DFT results

Calculations on tetragonal InScAl2N4 (space group I-4m2, No. 119) (constrained to the YScAl2N4 lattice) with M11 yield a calculated band gap of 8.04 eV.